tetragonal BaCe2CoS5 (I4/mcm); r2SCAN shifted to the HSE06 gap; refractive index for 589 nm light polarised normal to the c axis 2.67; n (E ∥ c, λ = 589 nm) 2.93
hexagonal LiAcRuH6 (P-6m2); r2SCAN shifted to the HSE06 gap; refractive index for 589 nm light polarised normal to the c axis 2.68; n (E ∥ c, λ = 589 nm) 2.56